Computed values

r2SCAN gives an O atom (bonded to 3 Ga; 2.82 Å from the defect) at an O vacancy holding one H (charge +1; as H on metal; the missing O was bonded to 2 Ga and 1 Zn; nearest metals Ga at 1.7 Å, Zn at 2.0 Å, Ga at 2.5 Å, Zn at 2.9 Å and Ga at 3.1 Å) in Ga-Zn-O in the amorphous phase (Ga:Zn at. ratio 2:1) (remark: not checked against measurements; a learned potential made the glass; includes a lasting rearrangement of the glass; without the cell's charged background, about 0.2 eV higher per unit of positive charge; with the core hole its sign may differ) an O 1s binding energy shift without final-state effects, relative to the O average in the defect-free film of -0.03 eV and an initial-state ΔBE(O 1s) vs. the same atom without the defect of -0.13 eV.

r2SCAN predicts that a single interstitial Ir atom in a-WO3 (charge +1, mean over cells' lowest sites) (remark: a learned potential made the glass; charge or spin leaves the guest in some cells; an electronic state is unsure) has a q_Bader(Ir) of 1.43 e and a N↑ − N↓ of 0.0 μB.

PBEsol ΔSCF on r2SCAN+rVV10 geometries gives a surface Al atom (bonded to 3 O, and to Cl of the adsorbate; 0.4 Å above the adsorbate-free surface's top heavy atom) beside the adsorbed product of the step BCl3 → BCl2* + Cl* on clean (0001) face of Al2O3 in the alpha phase (coverage 0.73 per nm²) (remark: its lab check passed, but had no case like this; the product may have lower forms) an Al 2p3/2 chemical shift referenced to the substrate's own Al 2p3/2 line of 1.33 eV.

PBEsol ΔSCF on r2SCAN+rVV10 geometries predicts that a surface Hf atom (bonded to 5 F and 2 O, and to O of the adsorbate; 1.2 Å below the adsorbate-free surface's top heavy atom) beside adsorbed atomic O on fluorinated m-HfO2(-111) at a coverage of 18.3 F atoms nm⁻² (coverage 0.76 per nm²) (remark: its lab check passed, but had no case like this; the surface is metastable, as it has a lower form; a bond of the surface opens; less sure for a transition metal in a compound) has a Hf 4f7/2 chemical shift referenced to the substrate's own Hf 4f7/2 line of 1.46 eV.

r2SCAN+rVV10 predicts that CO adsorbed on GaN(10-10) with one NH2 on each top Ga and one H on each top N (coverage 1.01 per nm², intact) (remark: at best metastable, as a reacted form is lower in r2SCAN+rVV10) has a surface deformation energy of 0.01 eV, a distortion energy of the adsorbate, E_dist,ads of 0.00 eV, an interaction energy (E_int) of the distorted fragments, adsorbate and surface of -0.21 eV, a nonlocal dispersion contribution to the adsorption energy of -0.11 eV, a zero-point energy change upon adsorption (ΔZPE) of 0.02 eV and a maximum adsorbate vibrational wavenumber (harmonic approximation) of 2173 cm^-1.

RPBE on rescaled r2SCAN geometries predicts that a freestanding 1.27-nm-thick (10-10)-oriented thin film of Ti (space group P63/mmc) (10 atomic layers, both faces Ti-terminated and cut 0.85 Å above the next layer, 300 K, current along [1-210]) (remark: not checked against measurements; functionals differ widely on its moments) has a ballistic electrical conductance per unit transverse length of 11.1 G₀/nm, an area-specific ballistic conductance G_bal/A of 0.670 ×10¹⁵ S/m², a ballistic conductance per unit area relative to bulk of 1.08, a bulk-normalized conductivity (CRTA, same τ as bulk) of 0.862 and a majority-spin fraction of the ballistic conductance of 57 %.

HSE06 predicts that the point defect Tc_Si in diamond cubic Si (net spin 1 μB at charge 0 and 0 μB at charge -1) (remark: such barriers missed their lab check, and real ones can be far lower) has a classical electron-capture energy barrier from the crossing of the configuration-coordinate curves, initial charge 0 of 1.28 eV, a Marcus barrier for electron capture in charge state 0 of 1.34 eV and a Marcus barrier for hole capture in charge state -1 of 0.61 eV.

transition-state theory on HSE06-D3(BJ)//r2SCAN+rVV10 with a CCSD(T) cluster correction predicts that the reaction O-SiH2(NHtBu)* + NH3 → O-SiH(NH2)(NHtBu)* + H2 (co-reactant's ligand exchange; following O-H* + SiH2(NHtBu)2 → O-SiH2(NHtBu)* + tBuNH2; the grafted Si is bonded to one O of the surface) on (101) face of α-cristobalite (SiO2) bearing 4.9 single silanols (≡Si–OH) per square nanometre (1.63 nm² cell) (remark: r2SCAN+rVV10 missed its lab check on barriers; a higher saddle may lie on the way) has a log10(k/s⁻¹) from the adsorbed state at 300 °C of -4.4 and a log10(k/s⁻¹) from the adsorbed state at 400 °C of -2.1.

ωB97X-D3(BJ) gives the reactant complex of the gas-phase abstraction Ni(dmap)2 + OH → Ni(CH3N(CH2)CH2CH(CH3)O)(dmap) + H2O (doublet; dmap: 1-dimethylamino-2-propoxide) a relative entropy at 298 K and 1 bar (vs. separated reactants) of -147.6 J/(mol K), a r(Ni–O) for the extra bond linking the two reactants of 1.95 angstrom, a MBO(Ni–O) for the additional bond between reactants 1 and 2 of 0.78, a Hirshfeld partial charge summed over the first reactant's atoms of 0.31 e and a sum of atomic spin populations over the first reactant of 0.76.

r2SCAN on HSE06 geometries predicts that the point defect Pt_Ti in rutile TiO2 (charge +1, spin 1/2, about C1 symmetry, nucleus: O with 3 Ti at 1.92 to 2.05 Å, 2.77 Å from the atom with the most spin) has a net unpaired spin inside the atomic Voronoi polyhedron of 0.016 electrons.

HSE06 on r2SCAN geometries gives an O atom (bonded to 3 Ga; 2.77 Å from the defect) at interstitial H (charge -1; as a hydroxyl; nearest metals Ga at 2.4 Å, Ga at 2.5 Å, Ga at 2.9 Å, Ga at 3.0 Å and Ga at 3.2 Å) in Ga-Zn-O in the amorphous phase (Ga:Zn at. ratio 5:1) (remark: such values missed their lab check; a learned potential made the glass; metals trap two of the electrons; includes a lasting rearrangement of the glass) an electric quadrupole coupling constant C_Q of the O-17 nucleus of 5.26 MHz.

HSE06 gives the point defect Pd_C in C (space group Fd-3m) (net spin 3 μB at charge -1 and 2 μB at charge -2) a (-/2-) defect level above the top of the valence band of 5.12 eV and a (-/2-) defect level below the bottom of the conduction band of 0.17 eV.

DD-PBE0 predicts that hydrogen interstitial defect in a-In-Si-O, In/Si = 5/1 (remark: a learned potential made the glass; not checked against measurements; some of its traps are shallow in r2SCAN, and may ionise in a larger cell) has a standard deviation of the (+1/-1) charge transition level over sites of 0.18 eV and a σ[ε(+1/-1)] over sites, any downhill hops included for each charge state of 0.19 eV.

PBEsol on r2SCAN+rVV10 geometries predicts that a shorted capacitor of polar (Pca21) Hf0.5Zr0.5O2 (111) between Rh(111) electrodes (6 cation planes thick, ordered alloy, fcc Rh strained to fit the film, abrupt single-domain model, polarization counted from cubic fluorite, with 1/2 N added for each outermost cation at its top interface, at the bottom electrode) (remark: the same calculation in r2SCAN+rVV10 missed its lab check; includes any change in the interface's bonding) has an electron barrier change ΔΦn upon polarization switching (away from the electrode minus toward it) of -0.08 eV.

rev-vdW-DF2 gives CH2OH adsorbed on Ir(111) precovered with 2.9 PF3 per nm² (1.03 nm² cell) a closest C(ads)–Ir(surf) contact of 2.09 angstrom, a closest O(ads)–Ir(surf) contact of 2.27 angstrom, a C-H bond length of the adsorbed species of 1.10 angstrom, a C-O bond length of the adsorbed species of 1.48 angstrom and an O-H bond length of the adsorbed species of 0.98 angstrom.

r2SCAN gives Ge_Si-V_C in 4H-SiC (space group P63mc) (on the hexagonal site of Si and the quasi-cubic site of C, net spin 0 μB at charge +2 and 1 μB at charge +1) (remark: such energies were too low in their lab check) a classical (Franck-Condon) emission energy for radiative electron capture at charge +2 of 0.93 eV, a vertical optical transition energy for electron ionization at q = +1 of 1.97 eV, a vertical emission energy for radiative hole capture at charge state +1 of 0.64 eV and a vertical photoionisation energy for hole release from charge state +2 of 1.68 eV.